Q: What does r²SCAN with HSE06 band edges + a hydrogenic model with r²SCAN's band mass give for Ge on Ga's site in zinc-blende GaAs (space group F-43m) (remark: spin-orbit coupling matters here, and is left out; this method missed its lab check)?
A: The trap level E$_{t}$ − E$_{v}$ (1+/0) is 1.35 eV and the trap depth E$_{c}$ − E$_{t}$ (1+/0) is 0.01 eV.
In experiments on GaAs (F-43m), the defect level below the conduction band is 0.0061 eV (for Ge, donor, on Ga site). In experiments on GaAs (zincblende, F-43m), the defect level below the conduction band is 5.88 meV, or 0.00588 eV (for Ge, donor, Ga site, 1s ground state).

Q: What does r²SCAN+rVV10+SOC give for As substituting for In in free-standing monolayer InSe (remark: such values missed their lab check)?
A: The trap level E$_{t}$ − E$_{v}$ (2+/1+) is -0.11 eV, the trap depth E$_{c}$ − E$_{t}$ (2+/1+) is 2.16 eV, the vacuum-aligned ε(+2/+1) is -6.35 eV, the trap level E$_{t}$ − E$_{v}$ (1+/0) is 0.52 eV, the trap depth E$_{c}$ − E$_{t}$ (1+/0) is 1.53 eV and the vacuum-aligned ε(+1/0) is -5.72 eV.

Task: estimate the r²SCAN+rVV10 result for an Fe atom at an interstitial site inside a suspended 2H-MoTe$_{2}$ monolayer (remark: the carrier is lower when delocalised; such values missed their lab check).
Answer: trap level E$_{t}$ − E$_{v}$ (1−/2−) 1.97 eV, trap depth E$_{c}$ − E$_{t}$ (1−/2−) -0.80 eV and vacuum-aligned ε(-1/-2) -3.10 eV

Q: What does DFT-HSE06 give for a B interstitial in cubic BN (lowest-energy configuration for each charge state) (remark: not checked against measurements)?
A: The trap level E$_{t}$ − E$_{v}$ (1+/0) is 3.79 eV, the pressure coefficient of ε(+1/0) − E$_{V}$ is 8 meV/GPa and the ∂(E$_{CBM}$ − ε(+1/0))/∂P is -5 meV/GPa.